We ran GGA-PBE on titanium cobalt germanide (TiCoGe) (P6̄2m) and found that its net magnetic moment μ is 0.00 μB per atom. We ran GGA-PBE on an isolated sheet of vanadium telluride (VTe₂) and found that its net magnetic moment μ is 0.33 μB per atom. When calcium iron germanide (Ca₂Fe₃Ge₂) (Pmma) is calculated with GGA-PBE, the net magnetic moment μ is 0.74 μB per atom. When nickel bromide (NiBr₂) (R3̄m) is calculated with rev-vdW-DF2, the net magnetic moment μ is 0.67 μB per atom. We ran RPBE on strontium titanium chromium oxide (Sr₂TiCrO₆) (P4/mmm) ((001) in-plane biaxial strain of -2.25%) and found that its net magnetic moment μ is 0.20 μB per atom. When silver manganese chromium fluoride (AgMnCrF₆) (P321) is calculated with r²SCAN, the net magnetic moment μ is 0.89 μB per atom. When CdV2O5 (Pmmn) is calculated with r²SCAN, the net magnetic moment μ is 0.00 μB per atom. When zirconium tungsten titanium silicide (ZrW₄Ti₃Si₈) (Pm) (-0.75% uniaxial deformation along [100]) is calculated with GGA-PBE, the net magnetic moment μ is 0.00 μB per atom. When GeMn3CoO7 (P63) is calculated with PBE+U, the net magnetic moment μ is 1.17 μB per atom. When hafnium vanadium chromium nitride (Hf₄VCr₂N₇) (C2/m) is calculated with PW91, the net magnetic moment μ is 0.53 μB per atom. When LaMnRuSi2 (I-4m2) (-1.5% uniaxial strain along [100]) is calculated with DFT-LDA, the net magnetic moment μ is 0.48 μB per atom. We ran WC on thulium nitride (TmN) (Fm3̄m) and found that its net magnetic moment μ is 1.00 μB per atom.